When a neutral Li interstitial in Sn4Ge3 (P1) (28-atom cell) is calculated with DFT-r2SCAN, the D(E) averaged from about 0.4 eV below to about 0.4 eV above E_F is 0.129 states/eV per atom. We ran DFT (LDA) on a neutral Al vacancy (site 1 of 3) in AgAl6 (I4/mmm) (35-atom cell) (remark: doubtful) and found that its D(E) averaged from about 0.4 eV below to about 0.4 eV above E_F is 0.318 states/eV per atom. We ran r2SCAN+SOC on Pb substituting for Bi in HfZrBi (Pnma) (1 in 8) and found that its D(E) averaged from about 0.4 eV below to about 0.4 eV above E_F is 0.760 states/eV per atom. We ran vdW-DF2 on Ga5AlN2As4 (Cm) and found that its D(E) averaged from about 0.4 eV below to about 0.4 eV above E_F is 0.035 states/eV per atom. We ran DFT-r2SCAN on Ta12MoW5 (P-1) (close pair) and found that its D(E) averaged from about 0.4 eV below to about 0.4 eV above E_F is 0.919 states/eV per atom and its energy of the pair relative to the two isolated defects is 0.002 eV. When a neutral Te vacancy (site 2 of 2) in Y6Si2SbTe3 (P-1) (36-atom cell) is calculated with DFT-r2SCAN, the D(E) averaged from about 0.4 eV below to about 0.4 eV above E_F is 0.307 states/eV per atom. We ran DFT-HSE06 on Nb6WCN6 (P3m1) and found that its D(E) averaged from about 0.4 eV below to about 0.4 eV above E_F is 0.092 states/eV per atom, its VRH shear modulus G is 249.5 GPa, its polycrystalline Young's modulus (Hill) is 607.5 GPa, its c11 is 653.6 GPa, its c12 is 236.1 GPa and its c13 is 143.9 GPa. We ran r2SCAN+SOC on ScTi3In3 (P6_3/m) and found that its D(E) averaged from about 0.4 eV below to about 0.4 eV above E_F is 0.932 states/eV per atom. When the Pt_Ni defect (site 1 of 3) in Fe3Co4Ni5 (P2/m) (1 in 10) is calculated with DFT-r2SCAN, the D(E) averaged from about 0.4 eV below to about 0.4 eV above E_F is 0.650 states/eV per atom, the spin polarization near the Fermi level is -58.45 %, the net spin magnetization integrated over the cell is 38.29 Bohr magnetons and the largest atomic spin magnetic moment is 3.092 Bohr magnetons. We ran DFT-r2SCAN on Pt6Cu3NiAl6 (I4mm) and found that its D(E) averaged from about 0.4 eV below to about 0.4 eV above E_F is 0.352 states/eV per atom and its energy relative to the composition-weighted average of Pt3Cu2Al3 and Pt3Ni2Al3 in their P4mm forms is -17.05 meV/atom. We ran BEEF-vdW on the neutral N_i defect in ZrBi (P2_13) (32-atom cell) and found that its D(E) averaged from about 0.4 eV below to about 0.4 eV above E_F is 0.509 states/eV per atom. When U3Fe2Si7 (P2/m) is calculated with DFT (LDA), the D(E) averaged from about 0.4 eV below to about 0.4 eV above E_F is 1.574 states/eV per atom, the spin polarization near the Fermi level is 37.83 % and the largest atomic spin magnetic moment is 1.368 Bohr magnetons.